PBEsol run on trigonal BaLi2Te2 (P-3m1) finished: long-wavelength refractive index (mean over directions) = 2.414, birefringence (extraordinary less ordinary index) = 0.003
PBEsol run on BaAl2S4 (I422) finished: long-wavelength refractive index (mean over directions) = 2.158, birefringence (extraordinary less ordinary index) = 0.086
PBEsol run on trigonal Cs2Mg2O7Si2 (P-31m) finished: long-wavelength refractive index (mean over directions) = 1.860, birefringence (extraordinary less ordinary index) = -0.009
PBEsol run on CsRbS (R-3m) finished: long-wavelength refractive index (mean over directions) = 1.862, birefringence (extraordinary less ordinary index) = -0.009
PBEsol run on hexagonal CsLiS (P63/mmc) finished: long-wavelength refractive index (mean over directions) = 2.009, birefringence (extraordinary less ordinary index) = 0.139
PBEsol run on rhombohedral GeIn2MgO6 (R-3) finished: long-wavelength refractive index (mean over directions) = 2.117
PBEsol run on tetragonal C5PbSi4 (I-4) finished: long-wavelength refractive index (mean over directions) = 2.939, birefringence (extraordinary less ordinary index) = 0.020
PBEsol run on rhombohedral Be2S4Se3Zn5 (R3m) finished: long-wavelength refractive index (mean over directions) = 2.514
PBEsol run on tetragonal AsInS4 (I-4) finished: long-wavelength refractive index (mean over directions) = 2.510, birefringence (extraordinary less ordinary index) = 0.090